First-principles data

compound & space group & method & result \\
\hline
Mg₂ZnHgSTe₃ & Pmm2, #25 & PBEsol & mean distance from Zn to its 4 nearest neighbours 2.545 Å \\
Zn₂GeSiN₄ & Pc, #7 & PBE & mean distance from Zn to its 4 nearest neighbours 2.066 Å \\
CdMg2Zn2O5 & Cm & PBE & mean distance from Zn to its 4 nearest neighbours 2.011 Å; mean distance from Mg to its 4 nearest neighbours 1.993 Å \\
Cd₃ZnHgSeTe₄ & C222, #21 & r2SCAN & mean distance from Zn to its 4 nearest neighbours 2.660 Å \\